DFT results

[LDA] Ge3Si6C (space group Imm2), neutral Si vacancy (V_Si) (site 4 of 6), periodic cell with 50 atoms (remark: doubtful: the average over energy may be far from the value at the Fermi level itself, and can even change the other way): electronic DOS in a window of about ±0.4 eV centered on the Fermi energy = 0.099 states/eV per atom
[MGGAC] MgAu2Ga (space group P63/mmc), (10-10) surface, 11.4 Å film: workfunction = 4.16 eV
[r2SCAN] Sc4RhCu2Ga (space group R-3m), (10-10) facet, 5.3 Å thick layer: average nearest-neighbor distance = 2.631 Å, distance between the top and bottom atomic planes of the slab = 4.166 Å, min. internuclear distance = 2.542 Å
[r2SCAN] Ta2NiAl3 (space group R-3m), Cu dopant on a Ni site (Cu_Ni), 1 in every 4 substituted: electronic DOS in a window of about ±0.4 eV centered on the Fermi energy = 0.450 states/eV per atom
[MEAM (force field)] Pt7Cu5 (space group C2/m), (010) facet, 8.1 Å thick layer: surface energy = 2.11 J m-2
[optB88-vdW] ordered In0.8Al0.2Sb (space group I-4), Ti dopant on an Al site (Ti_Al), 1 in every 4 substituted (remark: doubtful: the moment doesn't fit the electron count, so bands are partly filled on this k-mesh): cell spin magnetic moment = 0.750 μ_B, highest spin moment of any atom = 0.640 μ_B
[HISS] B2NP (space group P-4m2), (100) facet, 7.2 Å thick layer: conduction band minimum below the vacuum level = 4.32 eV
[HSE06] TiNb2Mo3 (space group P4/mmm), Hf substituting for Nb, 1 in 8: electronic DOS in a window of about ±0.4 eV centered on the Fermi energy = 0.966 states/eV per atom